DFT results

compound; case; theory; remark; contribution of the assigned motion to the band [%]
Q³ α-cristobalite SiO2(101) surface (4.9 SiOH nm⁻²); "band of the bend of OH bonded to Hf and Si (the higher in wavenumber of 2 such; one mode per cell) at the reacting site after the step B-O-H* + Hf(NMe2)4 → B-O-Hf(NMe2)3* + HNMe2 (earlier: BCl3 binds at O-H and loses Cl as HCl, then H2O replaces the grafted group's Cl with OH, releasing HCl (twice)), in-plane cell area of 1.6 nm²"; r2SCAN+rVV10; the product may have lower forms; 74